compound & space group & system & functional & remark & result \\
\hline
TiN(111), with a full layer of O in the places of the next N, and H on one O in three & - & tricarbonyl(trimethylenemethane)ruthenium adsorbed, 0.93 nm² cell & r2SCAN+rVV10 & - & change in the cell's dipole moment on adsorption (positive if its positive end points outward) 0.08 e Å; change in work function on adsorption -0.15 eV; zero-point correction to the adsorption energy 0.02 eV; harmonic entropy of adsorption (250 °C, 1 bar) -177 J/(mol K) \\
t-ZrO2 & - & palladium dopant on a zirconium site, using elemental reference phases for the atomic chemical potentials & hybrid DFT (HSE06) & a hybrid suits this metal reservoir poorly; not checked against measurements & formation energy with Fermi level in mid gap 10.62 eV; most stable charge with Fermi level in mid gap -2 e; formation energy with Fermi level at valence band top (charge +2) 7.72 eV; formation energy with Fermi level at valence band top (charge 0) 11.33 eV; formation energy with Fermi level at valence band top (charge -2) 16.36 eV; formation energy with Fermi level at valence band top (charge -3) 20.22 eV \\
(110)-oriented RhAl with Al(N(CH3)2)3Cl adsorbed on its Al/Rh-terminated surface & - & - & rev-vdW-DF2 & - & shortest bond from adsorbate Al to surface Al 3.12 Å; shortest bond from adsorbate Al to surface Rh 3.12 Å; shortest bond from adsorbate N to surface Al 2.07 Å; shortest bond from adsorbate N to surface Rh 2.35 Å; longest Al-N bond length within the adsorbate 1.94 Å; longest C-N bond length within the adsorbate 1.49 Å \\
Si3≡Si• dangling bond near the SiO2/Si(001) interface & - & 0.7 Å into the Si from interface 2, total charge 0, reaction: Si• + H2 → Si-H + H & HISS & one path at one site in one model; the released atom ends up bonded, not free; an end point may not be fully relaxed; the path dips below its end; the same calculation in HSE06 missed its lab check & energy of the final state relative to the neutral dangling bond alone and H2 in the gas 0.15 eV \\
gaseous Mo(SiMe3)F5 & - & name: pentafluoro(trimethylsilyl)molybdenum & B2GP-PLYP-D3(BJ)//ωB97X-D3(BJ) & not checked against measurements; the neutral has a lower form & vertical ionization energy 9.60 eV; adiabatic ionization energy (the cation is rearranged) 6.27 eV; vertical electron affinity 2.34 eV \\
4H-SiC & P63mc & Nb on C's site, 4H polytype, quasi-cubic (k) C site, charge +1, Nb relaxed off the site & HSE06 (partly with r2SCAN force constants) + T-matrix & not checked against measurements; the defect's scattering is probably a little low; a weak resonance can come from the cell's size; from a small supercell, whose images affect the defect strongly & resonant phonon-scattering frequency 4.2 THz \\
OH-terminated α-cristobalite SiO2(101) bearing 4.9 single Si–OH groups per square nanometer & - & O atom (in a molecule with no bond to the surface; bonded to C and Si; accepting an H bond from O) of intact adsorbed SiMe3(OEt), surface coverage 0.61 nm⁻² & HSE06 ΔSCF on r2SCAN+rVV10 geometries & not checked against measurements & core-level O 1s binding-energy shift (relative to O bonded to C and Si in gaseous SiMe3(OEt)) 0.41 eV \\
β-Si3N4(0001) with 6.0 OH and 6.0 NH per nm² & - & reaction N-H* + butanal → N-(butanal·H)*, 1.50 nm² cell, gas at 10 Pa & transition-state theory on r2SCAN+rVV10 & this method missed its lab check on sticking probabilities; a lower path may exist; the slab has a lower form; with estimated vibrations & log10 of the prefactor of the reaction from the adsorbed state in s⁻¹ (250 °C) 11.1; log10 of the rate constant of the reaction from the adsorbed state in s⁻¹ (250 °C) -11.8 \\